Calculated properties

CH3C overlayer on Ru(10-15), 1.35 nm² cell; r2SCAN+rVV10//rev-vdW-DF2; mean reaction energy per adsorbate for forming the adlayer from CH4(g) and H2(g), at 0.7 nm⁻² 1.02 eV; mean reaction energy per adsorbate for forming the adlayer from CH4(g) and H2(g), at 3.0 nm⁻² 0.94 eV; mean reaction energy per adsorbate for forming the adlayer from CH4(g) and H2(g), at 4.4 nm⁻² 0.99 eV; mean reaction energy per adsorbate for forming the adlayer from CH4(g) and H2(g), at 5.9 nm⁻² 1.11 eV; mean reaction energy per adsorbate for forming the adlayer from CH4(g) and H2(g), at 7.4 nm⁻² 1.23 eV; mean reaction energy per adsorbate for forming the adlayer from CH4(g) and H2(g), at 8.9 nm⁻² 1.36 eV
vacuum-separated ZrO2 (011) slab containing 4 cation planes and constructed from the non-centrosymmetric orthorhombic structure (space group Pca2_1), polar axis c, with 1 × (F⁻ added on the positive face and O replaced by F on the negative face) per 38 Å² cell; r2SCAN+rVV10 (remark: not checked against measurements); cation layer 1–2 spacing (numbering from the +P face) 1.361 Å; cation layer 2–3 spacing (numbering from the +P face) 2.065 Å; cation layer 3–4 spacing (numbering from the +P face) 1.559 Å
Ir(111) surface with a 1/4 ML (2×2) oxygen overlayer in fcc hollow sites, C atom (bonded to 3 F and C; one of 2 alike) of intact adsorbed hexafluoroacetylacetone (enol), coverage 0.98 per nm²; r2SCAN+rVV10 (remark: a bond of the surface opens); distance from C to its nearest bonded F neighbour 1.33 Å; d_max(C–F) 1.34 Å; internuclear distance of the carbon-carbon bond 1.55 Å; vertical distance above the highest heavy atom of the adsorbate-free surface 2.9 Å
H3PO4-mediated Si–O bond hydrolysis in Si(OSiH3)2F–OSiH3 (SiO2 cluster model) in water, 3 further explicit waters, etchant at 1 mol/L, associative path; PBE0-D3(BJ)/SMD//B3LYP-D4 (remark: this method missed its lab check); ΔG(separated reactants → reactant complex) at 25 °C 29.3 kJ/mol; relative Gibbs energy of TS1 (Si-O formation, 25 °C, separated reactants taken as zero) 63.6 kJ/mol; relative free energy ΔG of the adduct IM1 at 25 °C (separated reactants taken as zero) 49.3 kJ/mol; free energy of intermediate 2 (an adduct) with respect to the isolated reactants at 25 °C 59.7 kJ/mol; relative free energy ΔG of the adduct INT3 at 25 °C with the separated reactants as reference 61.4 kJ/mol; ΔGPC relative to isolated reactants (T = 25 °C) 38.6 kJ/mol
wurtzite InN, gallium-for-indium substitution; HSE (remark: this method missed its lab check); only stable charge state 0.00 e
otherwise H-passivated Si(001)-2×1 surface, reaction SiHCl(g) → SiHCl* (addition to dangling bonds; the Si atom bridges the two sites) at the two atoms of one dimer (bare Ge and bare Ge), 2.36 nm² cell; r2SCAN+rVV10; zero-point vibrational energy (ZPVE) correction to the barrier height, measured from the adsorbed state -0.01 eV; zero-point energy correction to the transition-state energy relative to the separated reactants 0.05 eV
•N≡Ga3 center near the SiO2 interface with polar Al0.25Ga0.75N surfaces, 0.9 Å into the Al0.25Ga0.75N from interface 2, the N face, (000-1), of Al0.25Ga0.75N against SiO2, total charge 0, reaction: N• + H2 → N-H + H; r²SCAN (remark: one path at one site in one model; a route with other bond changes is lower; a higher saddle may be missing; not checked against measurements); forward activation energy 1.12 eV; activation energy of the reverse reaction 1.43 eV
amorphous Si28B24N54C8H10 cell representing SiBCN with 8 at.% H, reaction Si-C + NH3 → Si-NH2 + H-C of one molecule with one Si-C bond, at one 1.93 Å bond picked for a low transition state, with the attacked Si bonded to 3 N and 1 C, and the leaving C to 2 B and 2 Si at angles of 95°, 112° and 129° to the bond; r2SCAN+rVV10 (remark: not checked against measurements; the glass is a bond-switching model; this glass's gap and easiest reactions may be those of defects); reactant complex energy with respect to the isolated molecule and the empty glass -0.83 eV